First-principles data

formula	symmetry	system	method	volume per atom [A^3/atom]
RhSrGe3	I4mm, tetragonal	at 10 GPa	HSE06 hybrid DFT	18.3
ordered NaMgSb0.5P0.5	P4mm, tetragonal	1 + 1 superlattice	r2SCAN meta-GGA	24.2
ordered Ir2PdIn0.5Ga2.5	I4/mmm, tetragonal	-	DFT (PBEsol)	14.5
Sr3Zn3BiAs2H3	R3	-	DFT (PBEsol)	19.2